* Ru at the Σ5 (310)[001] symmetric tilt grain boundary in bcc Mo, 1.27 solute atoms per nm²: RPBE (remark: the same calculation in r2SCAN missed its lab check) segregation energy from its most stable site in bulk Mo (negative if bound) (most stable site) -0.65 eV